Fe₂Ge (101) surface (space group I4/mmm), film thickness 11.3 Å; PBEsol+DMFT; calculated VBM–CBM gap: 0.00 eV
SrCuBiSe₃ (010) surface (space group P2₁/m), film thickness 6.1 Å; HSE06; calculated VBM–CBM gap: 1.41 eV